Simulation summary

[ωB97M-V//ωB97X-D3(BJ)] the gas-phase dissociation Sr(C5Me5)⁺ → Sr + C5Me5⁺ (remark: not checked against measurements): dissociation energy at 0 K = 4.72 eV
[ωB97M-V//ωB97X-D3(BJ)] gas-phase electron-impact dissociative ionization e + ZnClBr → ZnCl⁺ + Br + 2e (remark: not checked against measurements): thermochemical reaction threshold ΔE(0 K) = 12.68 eV
[LAK ΔSCF on r²SCAN geometries] non-crystalline In-Ga oxide of metal composition In:Ga = 1:1, In atom (with a share of the trapped electrons; neighbours O at 2.12, 2.16, 2.20 and 2.24 Å; nearest metal In at 2.87 Å; 2.98 Å from the defect) at interstitial H (charge -1; as a hydroxyl; nearest metals In at 2.7 Å, In at 2.7 Å, Ga at 2.9 Å, In at 3.0 Å and In at 3.0 Å) (remark: not checked against measurements; a learned potential made the glass; metals trap two of the electrons, and in HSE06 such forms are almost never as stable as charge +1; without the cell's charged background, about 0.2 eV higher per unit of positive charge): ΔBE(In 3d) relative to the In mean in the defect-free film = -0.55 eV
[PBEsol ΔSCF on HSE06 geometries] amorphous Al2O3 on amorphous InGaZn4O7, O atom (bonded to 1 Sn at 1.97 Å, 1 In at 2.15 Å and 2 Zn at 2.15 to 2.25 Å; bonded to the added Sn; 3.6 Å into the amorphous InGaZn4O7 from the interface) at Sn on Zn's site with added H (charge +3; 3.3 Å into the amorphous InGaZn4O7 from the interface) in a stack (remark: atoms' shifts narrowly missed their lab check; one small model of the interface): O 1s core-level shift with respect to the mean binding energy in the interior of a-InGaZn4O7 without the defect = 1.17 eV, O 1s core-level shift in the initial-state approximation, relative to the average for atoms inside the amorphous InGaZn4O7 in the absence of the defect = 1.13 eV, final-state shift ΔE_FS(O 1s) vs. the mean line inside a-InGaZn4O7 without the defect = 0.04 eV
[RPBE//r²SCAN+rVV10] NiAl(110) slab, initially bare, with S surface coverage of 17.3 atoms per square nanometre, reaction S(g) → S(surface), cell area 0.92 nm² (remark: r2SCAN+rVV10 missed its lab check; a rebuilt layer, which a real surface needn't reach; r2SCAN+rVV10's magnetism here may be an artefact): mean reaction energy between zero coverage and this coverage = -3.72 eV
[HSE06-D3(BJ)//r²SCAN+rVV10] α-quartz SiO2(0001) with 9.7 Q2 silanols (OH groups) per nm², etch step (*O)2SiF2 + HCl(g) → (*O)SiClF2 + *OH (HCl breaking the Si-O back bond), cell area 1.44 nm² (remark: r2SCAN+rVV10 missed its lab check on barriers; a higher saddle may lie on the way; the saddle covers only a later part of the step; the saddle covers only part of the step): reverse activation energy = 0.44 eV
[HSE] InGaZnO4 (P2/m), F on O's site next to interstitial F, Ga and Zn ordered in rows, charge +2, spin 1, on the O site with 2 Ga and 2 Zn at a mean 1.99 Å, about C1 symmetry, nucleus: F with 1 Ga at 1.89 Å and 2 Zn at 2.00 to 2.03 Å, part of the defect, 4.51 Å from the atom with the most spin (remark: the defect's images may have set the spin's place): spin-up minus spin-down electron count in the atom's Voronoi cell = 0.018 electrons, integrated p spin density inside the atomic PAW sphere = 0.018 electrons
[r²SCAN on r²SCAN+rVV10 geometries] unsupported 8-cation-layer ZrO2 (112) slab cleaved from the tetragonal P42/nmc phase, 3.6 × 3.6 × 5.2 Å cell setting, -3% equibiaxial strain, adsorbate-free (remark: not checked against measurements; it may have no barrier to the lower form; only metastable): surface energy per unit area (mean of both faces, relative to the equally strained crystal) = 1.6 J m⁻², energy difference ΔE relative to the undeformed monoclinic (P21/c) bulk crystal = 587.3 meV per cation, magnitude of the vacuum-level offset between the two faces = 0.00 eV
[r²SCAN+rVV10] Si(100)-(2×1):H with one H per dimer atom, etch step (*Si)2(*SiH)SiH + HCl(g) → (*Si)2SiHCl + *SiH2 (HCl breaking the Si-Si dimer bond; doped with P; P in place of a subsurface Si, two bonds from the site), in-plane cell area of 1.18 nm² (remark: not checked against measurements; a state is metallic, and so sensitive to the k-mesh; for very heavy doping, and the dopant's effect is uncertain by about 0.1 eV): energy of reaction (infinitely separated reactants to product) = -0.78 eV
[ωB97M-V//ωB97X-D3(BJ)] gas-phase dissociation B(OMe)2⁺ → B(OMe) + OCH3⁺ (rearranged) (remark: not checked against measurements): dissociation energy at 0 K = 4.74 eV
[PBE0-D3(BJ)//ωB97X-D3(BJ)] gas-phase dissociative electron attachment e⁻ + ZnCl(Me-amd) → ZnCl + Me-amd⁻, Me-amd: N,N'-dimethylacetamidinato (remark: not checked against measurements): thermochemical reaction threshold ΔE(0 K) = 1.99 eV
[ωB97M(2)//PBE0-D3(BJ)] gas-phase reaction [Cu(NH2)]2 → 2 Cu(NH2) (remark: not checked against measurements): reaction enthalpy for dissociation at 298 K = 261.6 kJ mol⁻¹